DFT results

compound & symmetry & case & theory & remark & magnetization M [μ_B/atom] \\
\hline
MgMnZn2N & P4/mmm & on the lattice of MgMnNi2N & LDA+SOC & - & 0.2 \\
Ce1 Pd2 Zn3 & P6/mmm, no. 191 & - & r2SCAN meta-GGA & - & 0.2 \\
rutile vanadium dioxide & P4$_{2}$/mnm, no. 136 & under uniaxial strain of -0.75% in the [110] direction & PBEsol+SOC & - & 0.3 \\
Se4 Ti3 & C2/m, no. 12 & at p = 2 GPa & DFT (PBEsol) & doubtful & 0.0 \\
Ce2CuRuSi2 & P-4m2 & +1.5% biaxial strain in the (001) plane & DFT-LDA & - & 0.1 \\
B4 Fe1 Pd3 & Pmm2, no. 25 & FM configuration & r2SCAN+SOC & - & 0.2 \\
Ga1 Ni9 Sc2 & P4/mmm, no. 123 & +2.4% equibiaxial strain in (001) & DFT-LDA & - & 0.0 \\
Sc2MnAgC & P4/mmm & - & DFT (PBEsol) & not the ground state & 0.3 \\